HSE06 on r2SCAN geometries predicts that an O atom (neighbours Ga at 1.84 Å (which has 4 O), Zn at 2.03 Å (4 O), Ga at 2.11 Å (6 O), Zn at 2.26 Å (5 O); 2.31 Å from the defect) at interstitial H (charge 0; as H on metal; nearest metals Zn at 1.8 Å, Ga at 2.5 Å, Ga at 2.6 Å, Ga at 2.8 Å and Zn at 2.9 Å) in amorphous InGaZnO4 (remark: a learned potential made the glass; the structure isn't a minimum in HSE06; this form is never the stable one in HSE06) has a net s spin on the atom (in its PAW sphere) of 0.005 electrons and a net p spin on the atom (in its PAW sphere) of 0.111 electrons.